Computed values

## Rh3ZnAl2 [P4/mmm]
r2SCAN meta-GGA results
volume-normalized absorption cross section of a small nanosphere in water (400–700 nm): 17 μm²/μm³
volume-normalized absorption cross section of a small nanosphere in water (700–1350 nm): 7.1 μm²/μm³

## Cu4Au2Ga [Cmmm]
r2SCAN meta-GGA results
ΔE_f: 0.0 eV/atom

## CaCuGe [P63/mmc]
r2SCAN meta-GGA results
number of electrons in occupied 3d states per Cu atom: 9.7
occupied Cu 3d band centre relative to E_F: -3.04 eV
number of electrons in occupied 4s states per Ge atom: 1.6
occupied Ge 4s band centre relative to E_F: -8.32 eV
number of electrons in occupied 4p states per Ge atom: 3.8
occupied Ge 4p band centre relative to E_F: -2.01 eV

## tantalum hydride TaH [Cccm]
r2SCAN meta-GGA results
DOS at E_F: 0.21 per eV per atom

## ordered ScGa₄.₅Al₀.₅ [P4/mmm]
r2SCAN meta-GGA results
mean atoms-in-molecules (AIM) charge on Sc: 1.42 e
mean atoms-in-molecules (AIM) charge on Ga: -0.40 e
mean atoms-in-molecules (AIM) charge on Al: 0.74 e

## chromium vanadium oxide CrVO₅ [Pnma]
r2SCAN+U results
electron DOS effective mass: 3.5 m0
effective DOS N_c (T = 300 K): 1.7e+20 cm⁻³
energy offset of the next same-spin conduction band: 0.00 eV
effective mass (holes): 26 m0
m_dh*: 18 m0
effective DOS N_v (T = 300 K): 1.9e+21 cm⁻³

## BaLaCrTiO6 [F-43m]
r2SCAN+U results
ΔE_f: -3.3 eV/atom

## La6TcO12 [R-3]
r2SCAN meta-GGA results
saturation magnetisation μ_0M_s: 0.038 T

## Fr2LiCmBr6 [Fm-3m]
r2SCAN+rVV10 results
convex hull distance ΔE_hull: 0.0 meV per atom
density ρ: 5.71 g/cm³
total magnetic moment: 7 μB per formula unit
ΔH_f (incl. SOC): -2.016 eV/atom

## Cs2Ti5O11 [C2/m]
r2SCAN meta-GGA results
elastic stiffness C46: -17.5 GPa

## MgRuRhSi [F-43m]
r2SCAN meta-GGA results
elastic stiffness C11: 386 GPa
elastic stiffness C12: 120 GPa
elastic stiffness C44: 94.5 GPa

## Mg3Ag2Zn7 [R-3m]
r2SCAN meta-GGA results
imaginary part of the interband dielectric function at 0.5 eV: 90
imaginary part of the interband dielectric function at 0.75 eV: 81
imaginary part of the interband dielectric function at 1 eV: 86
imaginary part of the interband dielectric function at 1.25 eV: 61
imaginary part of the interband dielectric function at 1.5 eV: 46
imaginary part of the interband dielectric function at 2 eV: 24

## intermetallic Mg₇InSn₂ [I4/mmm]
r2SCAN meta-GGA results
ρλ figure of merit along the worst transport axis: 67.5 ×10⁻¹⁶ Ω m²

## C₉H₇BrN₂O₄ [P2₁]
r2SCAN+rVV10 results
bulk modulus B_0: 13 GPa

## cesium rubidium silver fluoride Cs₃Rb₄AgF₈ [C2/m]
r2SCAN meta-GGA results
c-axis hole effective mass: 34 m0
hole effective mass along [010]: 34 m0

## intermetallic Ir₂PdSn₄ [R3̄m]
r2SCAN meta-GGA results
density of states at the Fermi energy including spin-orbit interaction: 0.42 per eV per atom

## intermetallic CaMg₂Au [Cmcm]
r2SCAN meta-GGA results
elastic stiffness C44: 19.2 GPa
elastic stiffness C55: 40.0 GPa
elastic stiffness C66: 28.5 GPa

## intermetallic Mg₃Ir₂Ag [P4/mmm]
r2SCAN meta-GGA results
density of states at the Fermi energy including spin-orbit interaction: 0.30 per eV per atom

## barium titanium oxide Ba₂Ti₆O₁₃ [C2/m]
r2SCAN+U results
number of electrons in occupied 5p states per Ba atom: 5.9
occupied Ba 5p band center relative to the valence band maximum: -13.06 eV
number of electrons in occupied 3d states per Ti atom: 2.0
occupied Ti 3d band center relative to the valence band maximum: -5.11 eV
number of electrons in occupied 2p states per O atom: 5.0
occupied O 2p band center relative to the valence band maximum: -4.87 eV

## C40H24F4N2O8Rh2 [P-1]
r2SCAN+rVV10 results
ΔE_f: -0.3 eV/atom

## intermetallic BaMg₂Ag₂Sn₂ [R3̄m]
r2SCAN meta-GGA results
ρλ figure of merit along the worst transport axis: 43.3 ×10⁻¹⁶ Ω m²

## sodium indium uranium selenide Na₃InU₃Se₈ [R3̄m]
r2SCAN+rVV10 results
mean atomic volume: 27 Å³ per atom

## BaPd6In6 [Immm]
r2SCAN meta-GGA results
volume-normalized absorption cross section of a small nanosphere in water (400–700 nm): 20 μm²/μm³
volume-normalized absorption cross section of a small nanosphere in water (700–1350 nm): 4.7 μm²/μm³

## strontium bismuth aluminum oxide Sr₂BiAlO₆ [Fm3̄m]
r2SCAN meta-GGA results
conduction-band effective mass: 0.23 m0